crystal, space group, case, measured, functional, remark, result
Nb1 O5 Ta1, Pmn21, -, -, r²SCAN+D3(BJ), doubtful: it includes the strain energy of another functional's geometry, energy of mixing from Ta2O5 and Nb2O5 in the Pmmn structure 1.308 meV/atom
Ge3 N8 Si2 Sn1, Imm2, "neutral Sn on the Si site, 28 atoms per supercell, pure elements as reference", -, LDA, doubtful: it includes the strain energy of another functional's geometry, formation energy 3.47 eV
NiO, Fm-3m, "Cu substituting for Ni, 25% Cu", -, WC, not the ground state, density of states within about 0.4 eV of the Fermi level 0.884 states/eV per atom; spin polarisation near the Fermi level -13.91 %; net spin moment of the cell 1.999 μB; largest spin moment on one atom 0.545 μB
Ga3Nb3N8, Pm, "Zn substituting for Ga (site 2 of 3), 1 in 6", -, PBE, -, substitution energy 1.96 eV
orthorhombic NiGe, -, "(0 1 0)-oriented surface, 3.5 Å slab", -, LDA, -, work function 4.78 eV
Mo1 S1 Te1, R3m, -, -, rev-vdW-DF2, -, calculated band gap 0.45 eV
C2 Ge4 Pb1 Si4 Sn1, Cm, -, -, PBEsol, doubtful: the cell and its end members may not have kept one structure, energy of mixing from SnSi2CGe2 and PbSi2CGe2 in the Cm structure 18.80 meV/atom
WMoN2, P3m1, -, -, PBEsol, -, lattice constant a 2.833 Å; lattice constant c 11.40 Å
rocksalt PbSe, Fm-3m, "Cl-on-Se substitution, on 1 of 16 sublattice sites", -, PBEsol, -, substitution energy -0.28 eV
GaAlN2, Pmn21, -, -, PBE, -, calculated band gap 3.03 eV
galena (PbS), Fm-3m, "(001) surface, 11.8 Å film", PbS (Fm-3m): ionisation energy = 5 eV (photoemission threshold), HSE06@PBE, -, ionization potential 4.66 eV
ordered AlP0.2As0.8, R3m, "(11-20)-oriented surface, 8.0 Å slab", -, HSEsol, -, calculated band gap 1.84 eV
Al6 Cu2 Ru1, Cmmm, -, -, PBEsol, -, lattice constant a 5.753 Å; lattice constant b 17.46 Å; lattice constant c 5.791 Å
TiTaGe2Si2, F222, -, -, r²SCAN, -, lattice constant a 4.900 Å; lattice constant b 8.505 Å; lattice constant c 8.680 Å; density 7.899 g/cm³; mean distance to the nearest neighbour 2.573 Å; mean distance from Ti to its 14 nearest neighbours 2.894 Å
ordered Mg0.5Zn0.5O, Pmc21, "(0 1 0)-oriented surface, 11.4 Å slab", -, LDA, doubtful: it includes the strain energy of another functional's geometry, surface energy 1.16 J/m²
ordered WS1.25Te0.75, Cm, -, -, r²SCAN+D3(BJ), -, calculated widest gap near the Fermi level 0.874 eV; calculated gap between filled and empty levels 0.874 eV
SbFeO3, R3m, -, -, PBE, -, largest spin moment on one atom 3.736 μB
ordered GaP0.8As0.2, Imm2, "(1 0 0)-oriented surface, 5.9 Å slab", -, HSE06@PBE, -, ionization potential 5.75 eV
SrCa3O4, R-3m, -, -, rigid-ion Morse (force field), -, volume 14.4 Å³ per atom
tetragonal SiS2, I-42d, "(1 1 0)-oriented surface, 13.3 Å slab", -, SevenNet-0 (machine-learned potential), -, surface energy 0.52 J/m²
MnFeTi2O6, R3, "V substituting for Ti (site 2 of 2), 1 in 8", -, PBEsol, "not the ground state; doubtful: the average over energy may be far from the value at the Fermi level itself, and can even change the other way", density of states within about 0.4 eV of the Fermi level 0.488 states/eV per atom; spin polarisation near the Fermi level -55.09 %
orthorhombic CaZrO3, -, "(1 0 0)-oriented surface, 5.8 Å slab", -, rigid-ion Morse (force field), -, surface energy 1.99 J/m²
BNbO4, I41/amd, "neutral Nb vacancy, 36-atom cell", -, PBEsol, -, mean outward shift of the defect site's first shell of neighbours 0.098 Å; largest shift of a host atom 0.105 Å
Li1 Na1 Nb1 O6 Ta1, R3, -, -, HSE06, doubtful: it includes the strain energy of another functional's geometry, energy of mixing from NaLiTa2O6 and NaLiNb2O6 in the R3 structure -0.350 meV/atom